1. chlorine-on-oxygen substitutional defect in amorphous indium-gallium-zinc oxide (In:Ga:Zn molar ratio of 1:1:4): r2SCAN (remark: a learned potential made the glass; not checked against measurements; some of its traps are shallow in r2SCAN, and may ionise in a larger cell) std. dev. of the charge-state transition level ε(+1/-1) over sites 0.29 eV
2. interstitial oxygen in amorphous indium gallium zinc oxide (In:Ga:Zn = 1:1:2): HISS (remark: a learned potential made the glass; not checked against measurements, and a related check on crystals missed) std. dev. of the charge-state transition level ε(0/-2) over sites 0.28 eV, SD over sites of the (0/-2) CTL above the VBM 0.32 eV
3. N_O in amorphous In-Ga oxide (In:Ga = 2:1): HISS (remark: a learned potential made the glass; not checked against measurements, and a related check on crystals missed; a single hole may be bound too weakly) std. dev. of the charge-state transition level ε(+1/0) over sites 0.54 eV, std. dev. of the charge-state transition level ε(0/-1) over sites 0.33 eV, SD over sites of the (+1/0) CTL above the VBM 0.50 eV, SD over sites of the (0/-1) CTL above the VBM 0.37 eV
4. N on O's site in amorphous InGaZnO4 (cooled at 270 K/ps): HISS (remark: a learned potential made the glass; not checked against measurements, and a related check on crystals missed; a single hole may be bound too weakly) std. dev. of the charge-state transition level ε(+1/0) over sites 0.41 eV, std. dev. of the charge-state transition level ε(0/-1) over sites 0.46 eV, SD over sites of the (+1/0) CTL above the VBM 0.43 eV, SD over sites of the (0/-1) CTL above the VBM 0.45 eV
5. N_O in amorphous In-Zn oxide (In:Zn = 1:5): HISS (remark: a learned potential made the glass; not checked against measurements, and a related check on crystals missed; a single hole may be bound too weakly) std. dev. of the charge-state transition level ε(+1/0) over sites 0.37 eV, std. dev. of the charge-state transition level ε(0/-1) over sites 0.20 eV, SD over sites of the (+1/0) CTL above the VBM 0.39 eV, SD over sites of the (0/-1) CTL above the VBM 0.21 eV
6. F on O's site in amorphous In-Ga oxide (In:Ga = 3:1): DD-PBE0 (remark: a learned potential made the glass; not checked against measurements; some sites trap no further electrons; some of its traps are shallow in r2SCAN, and may ionise in a larger cell) std. dev. of the charge-state transition level ε(+1/-1) over sites 0.39 eV
7. nitrogen-on-oxygen substitutional defect in amorphous indium-gallium-zinc oxide (In:Ga:Zn molar ratio of 1:4:1): HISS (remark: a learned potential made the glass; not checked against measurements, and a related check on crystals missed) std. dev. of the charge-state transition level ε(+1/-1) over sites 0.31 eV, SD over sites of the (+1/-1) CTL above the VBM 0.21 eV
8. two H trapped at one O vacancy in amorphous In–Ga–Zn–O with an In:Ga:Zn cation ratio of 4:2:3: HISS (remark: a learned potential made the glass; not checked against measurements) std. dev. of the charge-state transition level ε(+2/0) over sites 0.25 eV, standard deviation of the (+2/0) charge transition level over sites, after any downhill hop in each charge state 0.31 eV
9. an O vacancy holding one H in amorphous In-Ga-Zn oxide (In:Ga:Zn = 1:2:1): DD-PBE0 (remark: a learned potential made the glass; not checked against measurements; some of its traps are shallow in r2SCAN, and may ionise in a larger cell) std. dev. of the charge-state transition level ε(+1/-1) over sites 0.33 eV, standard deviation of the (+1/-1) charge transition level over sites, after any downhill hop in each charge state 0.29 eV
10. two H trapped at one O vacancy in amorphous In–Ga–Zn–O with an In:Ga:Zn cation ratio of 2:1:1: DD-PBE0 (remark: a learned potential made the glass; not checked against measurements) std. dev. of the charge-state transition level ε(+2/0) over sites 0.20 eV, standard deviation of the (+2/0) charge transition level over sites, after any downhill hop in each charge state 0.26 eV
11. nitrogen-on-oxygen substitutional defect in amorphous indium-gallium-zinc oxide (In:Ga:Zn molar ratio of 3:1:1): HISS (remark: a learned potential made the glass; not checked against measurements, and a related check on crystals missed) std. dev. of the charge-state transition level ε(+1/-1) over sites 0.34 eV, SD over sites of the (+1/-1) CTL above the VBM 0.31 eV